crystal, symmetry, method, remark, result
In2W3O12, Pbcn, DFT-r2SCAN, -, elongation of the equilibrium shape 1.09; flatness of the equilibrium shape 1.249; mean surface energy of the equilibrium shape 0.57 J/m²; formation energy of a 5 nm particle -2.081 eV per atom; sphericity of the equilibrium shape 0.91
PdSO3, P21/m, r2SCAN+rVV10, -, density 4.44 g/cm³; energy above competing phases 53 meV/atom; cohesive energy 4.20 eV/atom
(0001) Ti2IrGa3 surface, "P63/mmc, No. 194", DFT-r2SCAN, "on the Ti side of (0001), next to Ir and Ti", energy of H2's fragments side by side in r2SCAN -0.59 eV
SrPbO2, "C2/c, No. 15", DFT-r2SCAN, -, electronic permittivity by r2SCAN 5.37